Computed values

compound  space group  method  result
Y₃PtSn₃  C2/m  r2SCAN  mean Bader effective charge QB of Y 1.60 e; mean Bader effective charge QB of Pt -1.76 e; mean Bader effective charge QB of Sn -1.02 e
ScNiRuSn  F4̄3m  r2SCAN  mean Bader effective charge QB of Sc 1.51 e; mean Bader effective charge QB of Ni -0.49 e; mean Bader effective charge QB of Ru -1.15 e; mean Bader effective charge QB of Sn 0.12 e
CaZnAl₂  Cmcm  r2SCAN  mean Bader effective charge QB of Ca 1.33 e; mean Bader effective charge QB of Zn -1.52 e; mean Bader effective charge QB of Al 0.09 e
Mg2CoWO6  P21/c  r²SCAN+U  mean Bader effective charge QB of Mg 1.77 e; mean Bader effective charge QB of Co 1.44 e; mean Bader effective charge QB of W 3.20 e; mean Bader effective charge QB of O -1.36 e
Tl₃AsPo₃  R3m  r²SCAN+rVV10  mean Bader effective charge QB of Tl 0.36 e; mean Bader effective charge QB of As -0.18 e; mean Bader effective charge QB of Po -0.30 e
Sc₄Ni₂Zn₅  P2/m  r2SCAN  mean Bader effective charge QB of Sc 1.48 e; mean Bader effective charge QB of Ni -1.27 e; mean Bader effective charge QB of Zn -0.68 e
LaMgNiSn₂  P4/nmm  r2SCAN  mean Bader effective charge QB of La 1.48 e; mean Bader effective charge QB of Mg 1.44 e; mean Bader effective charge QB of Ni -0.63 e; mean Bader effective charge QB of Sn -1.15 e
Ca₃Y₅S₈  R3̄m  r2SCAN  mean Bader effective charge QB of Ca 1.43 e; mean Bader effective charge QB of Y 1.78 e; mean Bader effective charge QB of S -1.65 e
LaYCo2Ge4  Amm2  r2SCAN  mean Bader effective charge QB of La 1.49 e; mean Bader effective charge QB of Y 1.72 e; mean Bader effective charge QB of Co -0.46 e; mean Bader effective charge QB of Ge -0.57 e
BaAcF₅  C2/c  r2SCAN  mean Bader effective charge QB of Ba 1.74 e; mean Bader effective charge QB of Ac 2.47 e; mean Bader effective charge QB of F -0.84 e
CeZn₂Ga₂  I4/mmm  r2SCAN  mean Bader effective charge QB of Ce 1.46 e; mean Bader effective charge QB of Zn -0.39 e; mean Bader effective charge QB of Ga -0.34 e
Ag₃Sc₃ZrTe₈  R3̄m  r²SCAN+rVV10  mean Bader effective charge QB of Ag 0.32 e; mean Bader effective charge QB of Sc 1.68 e; mean Bader effective charge QB of Zr 1.85 e; mean Bader effective charge QB of Te -0.98 e
RbInH2  Pnma  r2SCAN  mean Bader effective charge QB of Rb 0.80 e; mean Bader effective charge QB of In 0.23 e; mean Bader effective charge QB of H -0.52 e
V₂MoSe₂S₄  P3m1  r²SCAN+rVV10  mean Bader effective charge QB of V 1.53 e; mean Bader effective charge QB of Mo 1.03 e; mean Bader effective charge QB of Se -0.50 e; mean Bader effective charge QB of S -0.77 e
Ti₃NbZn  C2/m  r2SCAN  mean Bader effective charge QB of Ti 0.72 e; mean Bader effective charge QB of Nb -0.99 e; mean Bader effective charge QB of Zn -1.16 e
YRh6Sb4  P-6m2  r2SCAN  mean Bader effective charge QB of Y 1.77 e; mean Bader effective charge QB of Rh -0.50 e; mean Bader effective charge QB of Sb 0.31 e